Simulation summary

- trigonal Nb$_{2}$B (space group P-3m1): PBE density of states within about 0.2 eV of the Fermi level 0.708 states/eV per atom